Computed values

crystal  symmetry  system  functional  mean radial shift ⟨Δr⟩ of the defect's first neighbours (negative if inward) [Å]  largest host-atom relaxation distance [Å]
Ag3Al  C2/c  neutral silver vacancy defect (Vac_Ag) (next to 9 Ag and 3 Al), 32-atom simulation cell  DFT (r2SCAN)  -0.045  0.142
Sc3HfCu2  P4/mmm  neutral scandium on the hafnium site (Sc_Hf), 24-atom simulation cell  DFT (r2SCAN)  0.015  0.023
CaYZn10  Pmmm  neutral zinc vacancy defect (Vac_Zn) (site 2 of 5), 24-atom simulation cell  DFT (r2SCAN)  -0.020  0.060
Fr2AsP2  Fmmm  neutral francium vacancy defect (Vac_Fr) (8-fold site), 30-atom simulation cell  DFT (r2SCAN)  0.072  0.215
Sc6Au5Ga  C2/m  neutral gold vacancy defect (Vac_Au) (12-fold site), 36-atom simulation cell  DFT (r2SCAN)  -0.028  0.203
Ge8SSe6Te  P1  neutral Ge vacancy (site 4 of 8), 32-atom cell  DFT (PBEsol)  0.023  0.317
CaMn2NAs  Cmcm  neutral nitrogen vacancy defect (Vac_N), 30-atom simulation cell  DFT (r2SCAN)  -0.209  0.219
Fe4Pt3Ni5  P4/mmm  neutral nickel vacancy defect (Vac_Ni) (next to 4 Fe, 4 Ni and 4 Pt), 48-atom simulation cell  DFT (r2SCAN)  -0.014  0.074
Ir4Ni5  I4/mmm  neutral Ni vacancy (next to 8 Ir and 4 Ni), 27-atom cell  DFT (r2SCAN)  -0.029  0.061
LaGaSe2  Pmc21  neutral gallium on the lanthanum site (Ga_La), 32-atom simulation cell  DFT (r2SCAN)  0.010  0.200
La2NiZnO6  C2/m  neutral zinc vacancy defect (Vac_Zn), 40-atom simulation cell  DFT (r2SCAN)  0.037  0.134
γ-titanium aluminide  -  neutral titanium on the aluminum site (Ti_Al), 32-atom simulation cell  DFT (r2SCAN)  -0.011  0.025
Nb2NiSi2  Immm  neutral Nb vacancy, 35-atom cell  DFT (r2SCAN)  -0.010  0.122
Mg2Sc2Pd  I4/mmm  neutral palladium on the scandium site (Pd_Sc), 25-atom simulation cell  DFT (r2SCAN)  0.330  0.884
Sc3HfZn4  P4/mmm  neutral scandium vacancy defect (Vac_Sc) (site 1 of 2), 32-atom simulation cell  DFT (r2SCAN)  -0.241  0.245
Sr3Cu2Fe2As4  P-3m1  neutral arsenic on the iron site (As_Fe), 33-atom simulation cell  DFT (r2SCAN)  0.255  0.263
Sc5Ga2Si  Fmmm  neutral gallium on the silicon site (Ga_Si), 32-atom simulation cell  DFT (r2SCAN)  0.004  0.025
CrCoAl5  P4/mmm  neutral chromium vacancy defect (Vac_Cr), 28-atom simulation cell  DFT (r2SCAN)  -0.005  0.051
MgIr4Zn2Ga  P4/mmm  neutral gallium on the zinc site (Ga_Zn) (site 2 of 2), 32-atom simulation cell  DFT (r2SCAN)  -0.021  0.024
Ba2As  Pnma  neutral barium vacancy defect (Vac_Ba) (10-fold site), 24-atom simulation cell  DFT (r2SCAN)  -0.141  0.690
NbMnRu2  P4/mmm  neutral Nb-on-Mn antisite, 32-atom cell  DFT (r2SCAN)  -0.009  0.082
FeZnSn2O6  R3  neutral oxygen vacancy defect (Vac_O) (site 1 of 2), 40-atom simulation cell  DFT (r2SCAN)  0.026  0.260
KLaGeSe4  P21  neutral Se vacancy (site 2 of 4), 28-atom cell  DFT (r2SCAN)  -0.316  0.351
La2Zn4GaAl3  P-4m2  neutral lanthanum vacancy defect (Vac_La), 30-atom simulation cell  DFT (r2SCAN)  -0.005  0.107